Simulation summary

Q: What does PBEsol give for pyrochlore Lu2Ti2O7 [Fd-3m] (-1% biaxial strain in the (001) plane)?
A: The V/N is 10.9 Å³ per atom.